Computed values

formula & theory & remark & result \\
\hline
gas-phase dissociative electron attachment e⁻ + Ir(OMe)2 → Ir(OMe) + OCH3⁻ & PBE0-D3(BJ)//ωB97X-D3(BJ) & not checked against measurements; a ground state's spin is unsure & thermodynamic threshold (T = 0 K) 2.11 eV \\
BBr adsorbed on W(110) & RPBE//rev-vdW-DF2 & the same calculation in rev-vdW-DF2 missed its lab check & formation energy E$_f$ with respect to gaseous BH$_3$, HBr and H$_2$ -2.21 eV \\